compound & space group & system & theory & remark & result \\
\hline
W solute atom at the Σ9 (221) symmetric tilt grain boundary about the [1$\bar{1}$0] axis in body-centred cubic Mo & - & on a Mo site at a distance of 2.7 Å from the grain boundary plane, 1 solute atom per 0.89 nm² of boundary & r2SCAN meta-GGA & this method missed its lab check & segregation energy ΔE$_{seg}$ from a bulk Mo substitutional site (negative if bound) 0.06 eV \\
Co(CO)$_3$(NO) adsorbed on the clean W(110) surface & - & coverage 0.88 × 10¹⁴ cm⁻², molecular state & r2SCAN+rVV10 & - & distortion energy of the surface on adsorption 0.59 eV; molecular deformation energy on adsorption 5.51 eV; interaction energy of adsorbate and substrate frozen in their adsorbed geometries -12.24 eV; non-local van der Waals contribution to the adsorption energy -0.81 eV \\
a-InGaZnO (In:Ga:Zn = 1:3:2) & - & O atom (neighbours Ga at 1.90 Å (which has 3 O), Ga at 1.93 Å (4 O), Zn at 2.11 Å (4 O), Ga at 2.21 Å (5 O); 2.8 Å from the defect) at an O vacancy (charge +1; the missing O was bonded to 1 Ga and 3 Zn; nearest metals Zn at 1.4 Å, Ga at 1.6 Å, Ga at 3.2 Å, Zn at 3.2 Å and Ga at 3.6 Å) & LAK on r2SCAN geometries & not checked against measurements; a learned potential made the glass; this form is never the stable one in HSE06 & ¹⁷O Fermi contact term -38.0 MHz; smallest-magnitude principal value of the ¹⁷O hyperfine tensor -28.2 MHz; intermediate-magnitude principal value of the ¹⁷O hyperfine tensor -28.5 MHz; largest-magnitude principal value of the ¹⁷O hyperfine tensor -57.2 MHz \\
gaseous CuEt & - & name: ethylcopper & ωB97M-V without VV10//ωB97X-D3(BJ) & - & electric dipole moment 1.94 D \\
N(CH$_3$)$_3$* dissociation to CH$_3$N(CH$_2$)CH$_3$* + H* at the (111) surface of rhodium & - & - & rev-vdW-DF2 & - & C-H bond length in the transition state (breaking bond) 1.47 Å; modulus of the imaginary harmonic frequency of the transition structure on a rigid slab 958 cm^-1; Bader charge on the adsorbate in the transition state (net) 0.11 e; E$_{ZPE}$(TS) − E$_{ZPE}$(IS) -0.16 eV \\
monoclinic HfO2 & P21/c & Mo on Hf's site, net spin 2 μB at charge -2 and 1 μB at charge -3 & DD-r2SCAN + one-dimensional multiphonon theory with HSE06 coupling & one charge is never the lowest (negative U); the carrier changes its orbital on the way; from an extrapolated curve; such values missed their lab check badly, and real capture can be far faster & electron capture cross section by direct multiphonon emission at room temperature for the defect in charge state -2 5.9e-22 cm² \\
the reaction Al(CH3)3Cl* + NiCl* → Al(CH3)2Cl* + Ni(CH3)Cl* on Al/Ni-terminated NiAl(110) & - & - & r2SCAN+rVV10//rev-vdW-DF2 & this method puts whole depositions too far uphill & energy of reaction with all species adsorbed separately -1.04 eV \\
the gas-phase dissociation NbOCl2⁺ → NbOCl⁺ + Cl & - & - & ωB97M-V//ωB97X-D3(BJ) & not checked against measurements & reaction energy for dissociation at 0 K 3.98 eV \\
gaseous Ta(O)H(OiPr)2⁺ & - & doublet, rearranged, cation of: hydridodiisopropoxooxotantalum & ωB97X-D3(BJ) & - & ZPE correction 5.732 eV \\
the gas-phase dissociative electron attachment e⁻ + Mg(NH2)(OiPr) → Mg(OiPr)⁻ + NH2 & - & - & CCSD(T)//ωB97X-D3(BJ) & not checked against measurements & thermochemical reaction threshold ΔE(0 K) 2.31 eV \\
Cu$_2$O(100) at a bridging OH coverage of 5.6 nm⁻² (a proxy for the native oxide on Cu) versus amorphous SiO$_2$ at a surface OH coverage of 4.1 nm⁻² & - & initial uptake of MoCl5 after the inhibitor (dimethylamino)trimethylsilane (100 Pa; a layer with a one-molecule gap in each cell wherever it stays), p$_{precursor}$ = 10 Pa & transition-state theory on rev-vdW-DF2//r2SCAN+rVV10 (no better than guessing on published processes) & this method missed its lab check on sticking probabilities; first steps on ideal surfaces, not a film's selectivity; one patch of a glass that a learned potential made; the slab has a lower form; this approach missed its lab check on selectivity; uptake on oxidised Cu may be too high & base-10 logarithm of the oxidized-Cu-to-SiO$_2$ uptake rate ratio at 250 °C 8.4 \\
gas-phase reaction Ir(C5Me5)(CO)2 → Ir(CO)2 + C5Me5 & - & - & r2SCAN-D4//PBE0-D3(BJ) & not checked against measurements; spin-orbit coupling is treated only roughly & bond dissociation enthalpy (BDE) at 298 K 377.4 kJ/mol \\